DFT results

Task: estimate the RPBE//rev-vdW-DF2 result for SiH₄* on Mo(110) at an acac precoverage of 1.7 nm⁻² (1.75 nm² cell, acac: acetylacetonate) (remark: the same calculation in rev-vdW-DF2 missed its lab check on clean surfaces; the layer rearranges into a higher form than its reference, and a lower one may exist; an adsorbed state may be short-lived; it may split as it lands; the search may have missed a lower arrangement of the layer; the clean surface's cell may differ in width).
Answer: coverage-induced change in adsorption energy from the clean surface (positive if weaker) 0.32 eV

Q: What does optB88-vdW//rev-vdW-DF2 give for the CH₃ adsorbate on the Ru(101̄5) slab with a pre-existing adlayer of 1.8 Cp rings/nm² (simulation cell of 1.69 nm² in the surface plane) (remark: the same calculation in rev-vdW-DF2 missed its lab check on clean surfaces; the clean surface's cell may differ in width)?
A: The coverage-induced change in adsorption energy from the clean surface (positive if weaker) is -0.02 eV.

Q: What does rev-vdW-DF2 give for Ta(CH₃)₃Cl₂ on the N(CH₃)₂-modified TaSi₂(101̄2) slab (silicon termination, initial N(CH₃)₂ surface density 3.9 per nm²) (simulation cell of 1.53 nm² in the surface plane) (remark: this method missed its lab check on clean surfaces; it binds differently on the clean surface)?
A: The coverage-induced change in adsorption energy from the clean surface (positive if weaker) is 0.77 eV.

Task: estimate the optB88-vdW//rev-vdW-DF2 result for Co(CO)₄ adsorbed on (110)-oriented, Al/Co-terminated CoAl after predeposition of 14.3 Al atoms per nm² (simulation cell of 0.91 nm² in the surface plane) (remark: the same calculation in rev-vdW-DF2 missed its lab check on clean surfaces; an adsorbed state may be short-lived; it may split as it lands; the clean surface was searched harder than the layer).
Answer: coverage-induced change in adsorption energy from the clean surface (positive if weaker) 1.21 eV

Task: estimate the optB88-vdW//rev-vdW-DF2 result for Ir(MeCp)(cod) adsorbed on Ir(111) precovered with 3.7 NH per nm² (1.61 nm² cell, cod: 1,5-cyclooctadiene) (remark: the same calculation in rev-vdW-DF2 missed its lab check on clean surfaces; the layer has a lower arrangement that the search missed; the search may have missed a lower arrangement of the layer; it binds differently on the clean surface).
Answer: coverage-induced change in adsorption energy from the clean surface (positive if weaker) 0.09 eV

Task: estimate the RPBE//rev-vdW-DF2 result for HCO* on Rh(211) at an acac precoverage of 1.7 nm⁻² (1.78 nm² cell, acac: acetylacetonate) (remark: the same calculation in rev-vdW-DF2 missed its lab check on clean surfaces; the clean surface's cell may differ in width).
Answer: coverage-induced change in adsorption energy from the clean surface (positive if weaker) -0.33 eV

Task: estimate the rev-vdW-DF2 result for SiH₃Cl adsorbed on the (100) face of CoSi terminated by both cobalt and silicon and already bearing 13.7 silicon adatoms per square nanometer (simulation cell of 1.17 nm² in the surface plane) (remark: this method missed its lab check on clean surfaces; it may split as it lands; it binds differently on the clean surface).
Answer: coverage-induced change in adsorption energy from the clean surface (positive if weaker) 1.21 eV

Q: What does rev-vdW-DF2 give for adsorbed SiH₃CH₃ on tetragonal WSi₂(112) (Si termination, 18.5 W/nm² preadsorbed) (simulation cell of 1.24 nm² in the surface plane) (remark: this method missed its lab check on clean surfaces; an adsorbed state may be short-lived; it may split as it lands; the layer is metastable; it binds differently on the clean surface)?
A: The coverage-induced change in adsorption energy from the clean surface (positive if weaker) is -2.52 eV.

Q: What does optB88-vdW//rev-vdW-DF2 give for SiH3CH3 adsorbed on Si-terminated tetragonal MoSi2(112) precovered with 3.6 (Cp) per nm² (simulation cell of 1.65 nm² in the surface plane) (remark: the same calculation in rev-vdW-DF2 missed its lab check on clean surfaces; the search may have missed a lower arrangement of the layer; the clean surface's cell may differ in width)?
A: The coverage-induced change in adsorption energy from the clean surface (positive if weaker) is -0.03 eV.

Task: estimate the rev-vdW-DF2 result for SiHCl₃ on Ni/Si-terminated NiSi(111) + 1.9 dmap/nm² precoverage (1.54 nm² cell, dmap: 1-dimethylamino-2-propoxide) (remark: this method missed its lab check on clean surfaces; the layer has a lower arrangement that the search missed; the clean surface's cell may differ in width).
Answer: coverage-induced change in adsorption energy from the clean surface (positive if weaker) 0.01 eV